Computed values

formula	space group	system	method	remark	result
AlCoIrTa	P4mm, no. 99	Nb replacing Ta, 1 in every 8 substituted	r²SCAN+SOC	-	density of states within about 0.4 eV of the Fermi level 0.592 states/eV per atom
Mo₃Hf₂Si₄	P2₁/c, no. 14	-	DFT (PBEsol)	-	density of states within about 0.4 eV of the Fermi level 0.552 states/eV per atom; shear modulus (Hill average) 105.8 GPa; Young's modulus (Hill average) 270.9 GPa; Poisson's ratio (Hill average) 0.280; longitudinal speed of sound in a polycrystal 6.137 km/s; transverse speed of sound in a polycrystal 3.390 km/s
Hf₂Ge	I4/mcm, no. 140	K replacing Hf, 1 in every 16 substituted	DFT-LDA	-	density of states within about 0.4 eV of the Fermi level 0.680 states/eV per atom
Ti₂Hf₃C₅	C2/m, no. 12	Ta replacing Ti, 1 in every 6 substituted	optB88-vdW	-	density of states within about 0.4 eV of the Fermi level 0.162 states/eV per atom
Sc₄TeS	Imma, no. 74	-	DFT (PBEsol)	-	density of states within about 0.4 eV of the Fermi level 0.901 states/eV per atom
Cr₃Nb₂Si	P6₃/mmc, no. 194	-	hybrid DFT (HSE06)	-	density of states within about 0.4 eV of the Fermi level 0.319 states/eV per atom
ZnFe₁₄Ge	Cmmm, no. 65	neutral Fe vacancy (site 1 of 6), 32-site supercell	DFT (r2SCAN)	-	density of states within about 0.4 eV of the Fermi level 0.602 states/eV per atom; spin polarisation near the Fermi level -45.18 %; net spin moment of the cell 71.42 μB; largest spin moment on one atom 2.951 μB
Zr2AuAg	I4/mmm	Cd substituting for Ag, 1 in 8	HISS	-	density of states within about 0.4 eV of the Fermi level 0.868 states/eV per atom
ZrCuGe	Pnma	-	DFT-LDA	-	density of states within about 0.4 eV of the Fermi level 0.449 states/eV per atom
Au₆CaGe₂	P4/mmm, no. 123	-	DFT (PBEsol)	-	density of states within about 0.4 eV of the Fermi level 0.312 states/eV per atom
full-Heusler GaCo₂Fe	-	Ag replacing Ga, 1 in every 8 substituted	DFT (r2SCAN)	-	density of states within about 0.4 eV of the Fermi level 0.465 states/eV per atom; spin polarisation near the Fermi level -27.85 %; net spin moment of the cell 43.8 μB; largest spin moment on one atom 2.999 μB
Sc₄C₂SSe	P6̄m2, no. 187	-	r²SCAN+SOC	-	density of states within about 0.4 eV of the Fermi level 0.067 states/eV per atom
TaMoS4	P-6m2	I substituting for S (next to 3 Mo), 1 in 16	r²SCAN+rVV10	-	density of states within about 0.4 eV of the Fermi level 0.377 states/eV per atom
PdYBC	P4/nmm, no. 129	neutral B vacancy, 32-site supercell	hybrid DFT (HSE06)	-	density of states within about 0.4 eV of the Fermi level 0.125 states/eV per atom
Al₂Pt₃Sr	P6/mmm, no. 191	-	DFT (PBEsol)	-	density of states within about 0.4 eV of the Fermi level 0.306 states/eV per atom
Mg2In4AlZnSn4	I222	-	hybrid DFT (HSE06)	-	density of states within about 0.4 eV of the Fermi level 0.308 states/eV per atom
AgSO₄	P1̄, no. 2	Cl replacing S, 1 in every 6 substituted	HISS	-	density of states within about 0.4 eV of the Fermi level 0.277 states/eV per atom
Ni₂Pd₂Pt₄FeMn₁₁	I4mm, no. 107	-	DFT (r2SCAN)	doubtful: it relaxed to a cell whose proportions differ from the given one's by over 8%	density of states within about 0.4 eV of the Fermi level 0.414 states/eV per atom; spin polarisation near the Fermi level -29.55 %; largest spin moment on one atom 4.183 μB
La₅Si₃O	P6₃/mcm, no. 193	-	hybrid DFT (HSE06)	-	density of states within about 0.4 eV of the Fermi level 0.401 states/eV per atom
Sn₅Ge₆C	Cm, no. 8	-	BEEF-vdW	-	density of states within about 0.4 eV of the Fermi level 0.136 states/eV per atom
VTa₆C₇	R3̄m, no. 166	-	rVV10	-	density of states within about 0.4 eV of the Fermi level 0.360 states/eV per atom
AlAg₇	C2/m, no. 12	neutral Ag vacancy (next to 12 Ag), 32-site supercell	r²SCAN+D3(BJ)	-	density of states within about 0.4 eV of the Fermi level 0.281 states/eV per atom
NbMo₂VS₈	Cm, no. 8	neutral antisite S on the Mo sublattice (site 1 of 2), 24-site supercell	vdW-DF-C09	-	density of states within about 0.4 eV of the Fermi level 0.470 states/eV per atom
IrMgP	P6̄2m, no. 189	As replacing P (next to 3 Ir and 6 Mg), with 16.7% arsenic	DFT (r2SCAN)	-	density of states within about 0.4 eV of the Fermi level 0.246 states/eV per atom